Computed values

## MgCd7Te8 (space group F-43m)
r2SCAN+rVV10 results
theoretical band gap: 1.37 eV

## LuTiSbO6 (space group P312, trigonal)
r2SCAN results
max. principal κ_L (300 K, BTE, r2SCAN): 9.09 W/mK

## Ti4GeN2 (space group Cmcm), (130) surface
r2SCAN results
WF: 3.79 eV

## Ba3InAs3 (space group Pnma), (100) surface
r2SCAN+rVV10 results
ionization energy: 2.84 eV

## CoNi4H (space group P2/m, monoclinic)
r2SCAN results
crystallographic density D_x: 8.91 g/cm^3
energy relative to the most stable decomposition products: 40 meV per atom
cohesive energy: 4.25 eV/atom
DOS at the Fermi level: 0.89 per eV per atom

## Ba3Sb2S7 (space group C2/c, monoclinic), wavelength: 200, thickness: 2000, diameter: 50, bias: 3, gap: HSE06, bands: semilocal
a photodiode's simulation (drift-diffusion, with HSE06's gap and AMSET on r2SCAN's bands) results
PD bandwidth: 0.27 GHz
quantum efficiency η at λ = 200 nm: 100 %
product of 3 dB bandwidth and QE: 0.27 GHz
photodiode saturation current density: 15.5 A/cm²

## Zr2Pd2In (space group P4/mbm, tetragonal), gap: HSE06
Meep, on r2SCAN results
mask-induced best-focus difference between two pitches: 10.9 nm
dense L/S contrast of the mask: 92.1 %

## LaRhSbO6 (space group P312, trigonal)
r2SCAN results
remark: the magnetic order is undecided
total magnetic moment per atom: 0.11 μB per atom

## Ho2MgSn2 (space group P4/mbm, tetragonal)
r2SCAN+rVV10, for the best-conducting or the mean polarisation results
remark: above a zero of ε1 at 0.68 eV that is too damped to count
lowest plasmon energy ħω_p (highest-conductivity or averaged polarization): 13.71 eV

## Hf3TiO8 (space group I-42m)
r2SCAN results
atomic volume: 10.9 Å³ per atom

## TiV2Mn (space group Immm, orthorhombic)
r2SCAN, for the best-conducting or the mean polarisation results
remark: above a zero of ε1 at 1.32 eV that is too damped to count
lowest plasmon energy ħω_p (highest-conductivity or averaged polarization): 10.50 eV

## LiCa3Ni (101) surface (space group P21/m, monoclinic), ISPIN = 1
r2SCAN results
surface energy: 0.47 J m-2

## Sc2TiN2 (space group Immm, orthorhombic)
r2SCAN results
electrical resistivity of a square nanowire 8 nm wide at 300 K (r2SCAN, with any SOC correction): 30.4 μΩ-cm
electron transport relaxation time τ_tr at 300 K (Drude model, r2SCAN, incl. any SOC correction): 10.4 fs
phonon-limited electrical resistivity at 77 K from the Ziman formula: 1.72 μΩ-cm
Drude plasma frequency from r2SCAN, SOC-corrected where applicable: 3.97 eV
d ln ρ_e-ph/dT at T = 300 K (r2SCAN, SOC-corrected where applicable): 0.465 % per K
resistivity anisotropy ρ_max/ρ_min (r2SCAN, with any spin-orbit correction): 3.75

## chalcopyrite ZnSnAs2
derived from AMSET without the carriers' screening of phonons (r2SCAN's bands fitted to HSE06's, with spin-orbit coupling), and from the phonons' Boltzmann equation (r2SCAN+rVV10) results
p-type zT_max at 600 K with κ_lat extrapolated from 300 K: 0.241

## LaCuO3 (space group R-3c)
PBEsol results
crystallographic density D_x: 7.38 g/cm^3
energy relative to the most stable decomposition products: -18 meV per atom
DOS at the Fermi level: 0.28 per eV per atom

## perovskite GdCrO3
r2SCAN results
remark: the magnetic order is undecided
total magnetic moment per atom: 0.00 μB per atom